We ran DFT-r2SCAN on a dilute Te solute in Zr2CN (space group R-3m) and found that its heat of solution of Te is 4.69 eV, its heat of solution of Te at saturation is 5.54 eV and its change of volume by one atom of Te is 23.6 Å³.